Computed values

HfPt3Se8 (P-3m1), neutral Se vacancy (site 4 of 4), 36-atom cell, from the pure elements | rev-vdW-DF2 | energy of formation 1.86 eV